DFT results

According to r2SCAN+rVV10, a surface Zn atom (bonded to 3 O, and to N of the adsorbate; 1.0 Å below the adsorbate-free surface's top heavy atom) beside intact adsorbed HfCp(NMe2)3 on hydroxylated (0001) slab of wurtzite ZnO (bridging OH: 5.6 nm⁻²) (adsorbed at a surface density of 0.92 × 10¹⁴ per cm²) (remark: the slab has an unscreened polarization field; partly dissociated, with a bond stretched by over 18%; a bond of the surface opens) has a minimum Zn–O bond length of 1.97 Å, a largest bond length d(Zn–O) of 2.08 Å and a substrate–adsorbate bond distance d(Zn–N) of 2.02 Å.